Task: estimate the SevenNet-l3i5 (machine-learned potential) result for orthorhombic ordered Mg0.25Cd0.75O (Cmmm).
Answer: energy of formation -1.38 eV/atom

Q: What does SCAN+rVV10 give for tetragonal Zr3TaSi4Te4 (I4mm)?
A: The volume is 22.2 Å³/atom.

Q: What does r²SCAN give for cubic La3CSb (Pm-3m)?
A: The energy of formation is -0.74 eV/atom.

Q: What does GGA-PBEsol give for monoclinic Ta-Ni-Ir compound Ta4NiIr7 (C2/m)?
A: The lowest optical phonon at the zone centre (negative if imaginary) is 64.75 cm⁻¹.